Calculated properties

(010)-oriented monoclinic ZrO₂ between two (001)-oriented TiN electrodes with O added at an areal density of 5.5 nm⁻², Zr atom (bonded to 7 O at 2.12 to 2.38 Å; 3.3 Å into the monoclinic ZrO2(010) from the electrode's outer plane) in a stack; r2SCAN ΔSCF (remark: atoms' shifts narrowly missed their lab check; one small model of the interface; a final state screened by an electron from the metal, up to 1 eV under the poorly screened one; the oxide's binding energies are probably too high); Zr 3d binding energy relative to gas-phase ZrF₄ (solid referenced to the Fermi level, gas to the vacuum level): -8.92 eV